Calculated properties

With RPBE, we obtain for rhombohedral BiAlO3 (space group R3c) (-2% biaxial strain in the (0001) plane) a conduction-band effective mass of 0.39 mₑ.
With PBE, we obtain for CdMg4O5 (space group Cm) a conduction-band effective mass of 0.31 mₑ.